* L12 TaIr3 in Pm-3m, Sc substituting for Ta, 1 in 8: MS-B86bl (remark: doubtful: it includes the strain energy of another functional's geometry) substitution energy -0.01 eV
* CsPH in P1, No. 1, K substituting for Cs (10-fold site), substituted fraction x = 1/12: DFT-LDA (remark: doubtful: it includes the strain energy of another functional's geometry) substitution energy 0.27 eV
* IrGe4 in P3121, No. 152, Pt substituting for Ge (site 2 of 3), substituted fraction x = 1/24: r2SCAN meta-GGA substitution energy -0.10 eV
* Ta2CrCo3 in R-3m, No. 166, Fe substituting for Co, substituted fraction x = 1/12: r2SCAN meta-GGA substitution energy 0.30 eV
* Ru6Al5P in C2/m, No. 12, Ga substituting for Al (site 2 of 3), substituted fraction x = 1/10: MS-PBEl (remark: doubtful: it includes the strain energy of another functional's geometry) substitution energy 0.83 eV
* α-YC2, B substituting for C, substituted fraction x = 1/16: r2SCAN+SOC substitution energy 0.54 eV
* Na3Ca2TaO6 in Fddd, No. 70, N substituting for O (site 1 of 2), substituted fraction x = 1/12: HSE06 hybrid DFT substitution energy 5.61 eV
* Ge2Sb4S3Te5 in Cm, No. 8, Cu substituting for Ge (site 2 of 2), substituted fraction x = 1/6: r2SCAN+rVV10 substitution energy 0.51 eV